DFT results

[PET-MAD-S 1.6 (machine-learned potential)] W4La2SiGe3C2 in No. 107, -0.8% strain applied along the [110] axis: atomic volume = 16.6 Å³/atom
[HSE06] Sc4AsSb3 in Cmmm: average DOS within approximately ±0.2 eV of the Fermi level = 0.098 states/eV per atom, Voigt–Reuss–Hill shear modulus = 44.50 GPa, E_Hill = 111.7 GPa, ν_VRH = 0.255, longitudinal wave speed c_L in a polycrystal = 5.021 km s⁻¹, shear sound speed (polycrystalline) = 2.881 km s⁻¹
[SOGGA] CsIrS2 in R-3m: frequency of the lowest Γ-point optical mode (negative values denote imaginary frequencies) = 66.74 cm-1, average high-frequency dielectric constant = 9.944, long-wavelength index of refraction (isotropic average) = 3.153
[EAM (force field)] NiAg2Cu3 in P2/m: frequency of the lowest Γ-point optical mode (negative values denote imaginary frequencies) = 43.40 cm-1
[TM] NaRb5SOTe in No. 99: electron effective mass = 0.42 m0
[r2SCAN+D3(BJ)] Sn2HfS5Se in No. 8: unit-cell edge length a = 13.63 Å, lattice constant b = 3.670 Å, length of lattice vector c = 8.805 Å, density ρ = 5.129 g cm⁻³, mean nearest-neighbour distance = 2.564 Å, conventional-cell β = 105.6 °
[MACE-MPA-0 (machine-learned potential)] PdSr2 in No. 225: heat of formation = -0.43 eV atom⁻¹
[MACE-MPA-0 (machine-learned potential)] In5P2As3 in No. 119, keeping the In5P2Sb3 lattice: frequency of the lowest Γ-point optical mode (negative values denote imaginary frequencies) = 45.46 cm-1
[r²SCAN] ZrIn2Ga in I4/mmm, at 1 GPa: atomic volume = 20.4 Å³/atom
[PET-OMat-S (machine-learned potential)] SnGe3 in No. 44: Γ-point frequency of the computational cell's topmost phonon branch = 250.7 cm-1
[HISS] SnRh3 in No. 139, (100) plane strained biaxially by -3% (remark: without LO-TO splitting): highest phonon wavenumber at q = 0 (without LO–TO splitting) = 268 cm-1
[r²SCAN] In2CuIrMg4 in No. 187: heat of formation = -0.25 eV atom⁻¹
[PBEsol] M'-TaLuO4: avg. NN distance at the Ta site (4 neighbors) = 1.923 Å
[TM] MgCN2 in R-3m: atomic volume = 10.7 Å³/atom
[LDA] ZnCuIrLa in No. 160: average DOS within approximately ±0.2 eV of the Fermi level = 0.519 states/eV per atom, mean magnitude of the group velocity on the Fermi surface = 4.177 10⁵ m/s
[r²SCAN] PbCd4S3Te2 in No. 160: direction-averaged hole mass m_h (harmonic mean) = 0.335 m0
[HSE06] SrAgBi in I41md, at 4 GPa: average DOS within approximately ±0.2 eV of the Fermi level = 0.149 states/eV per atom
[WC] B35 FeGe, (10-10) plane strained biaxially by +3%: average DOS within approximately ±0.2 eV of the Fermi level = 0.873 states/eV per atom, spin polarisation near the Fermi level = -34.33 %, maximum local spin moment = 1.718 Bohr magnetons [expt.: unstrained FeGe (hexagonal, P6/mmm): ordered moment = 1.67 μB (for Fe, 4.2 K)]
[r²SCAN] Li2RaPbSe4 in I-42m (remark: doubtful): static dielectric constant κ = 10.9
[SevenNet-l3i5 (machine-learned potential)] Cu2Co2PtNi in P4/mmm, -0.5% biaxial strain in the (001) plane: E_strain = 0.278 meV/atom, mean in-plane stress σ_∥ (positive = tensile) = -0.731 GPa
[r²SCAN] Zn2PBr in No. 122, -1% strain applied along the [001] axis: mean lateral strain ε_lat = 0.393 %
[HSE06] Hg3ZnTe4 in Pm, -1.2% uniaxial strain along [100]: computed VBM–CBM gap = 0.45 eV
[LDA] GaAgSrN in No. 129 (remark: doubtful: it includes the strain energy of another functional's geometry): heat of formation = -0.53 eV atom⁻¹
[HSE06] ZnIrLa in No. 187, +1.6% strain applied along the [1-100] axis: average DOS within approximately ±0.2 eV of the Fermi level = 0.418 states/eV per atom, mean magnitude of the group velocity on the Fermi surface = 4.827 10⁵ m/s, E_strain = -0.789 meV/atom, uniaxial stress (+ tensile, − compressive) = -0.927 GPa